1. zinc-blende GaAs, oxygen interstitial, charge 0, C1 symmetry: RPBE at r²SCAN's lattice O–As bond length at the defect (64-site supercell, single k-point) 1.793 Å
2. α-quartz SiO2 (space group P3221), arsenic-oxygen pair (As_{Si}–O_{i}), charge 0, C1 symmetry: DFT (r2SCAN) bond length r(O–As) in the defect centre 1.718 Å, net spin magnetic moment 1 Bohr magnetons